Simulation summary

With DFT-PBE, we obtain for IrCuAl in C2/m a volume of 13.6 Å³ per atom.
Calculations on Fe2Co3Ni3 in P4mm with DFT-PBEsol yield a lattice constant a of 3.488 Å, a lattice constant c of 6.961 Å, a density of 9.108 g/cm³ and a mean distance to the nearest neighbour of 2.455 Å.
With vdW-DF-cx, we obtain for ordered Si0.5Sn0.5 in P3m1 a density of states within about 0.2 eV of the Fermi level of 0.164 states/eV per atom.
Calculations on a two-dimensional structure of Sb6SSe4Te4 with DFT-r2SCAN yield a lattice constant a of 7.173 Å, a lattice constant b of 12.43 Å, a mean distance to the nearest neighbour of 2.900 Å and a height between the outermost atoms of 7.094 Å.
With DFT-PBEsol, we obtain for ZrWMo4N6 in P3m1 (+2.4% uniaxial strain along [1-100]) a mean transverse strain of -0.567 %.
With rev-vdW-DF2, we obtain for lead(II) selenide (PbSe) in Cmcm a lattice constant a of 4.280 Å, a lattice constant b of 11.98 Å, a lattice constant c of 4.473 Å, a density of 8.284 g/cm³ and a mean distance to the nearest neighbour of 2.846 Å. Experiment gives PbSe (Fm-3m) a density of 8.15 g/cm³ (300 K).
With DFT-PBEsol, we obtain for HfWN2 in P-6m2 (in the unit cell of VWN2) a calculated band gap of 0.00 eV.
With GFN1-xTB (tight binding), we obtain for GeSi2N4 in Imma ((001) plane strained biaxially by +0.8%) a volume of 9.5 Å³ per atom.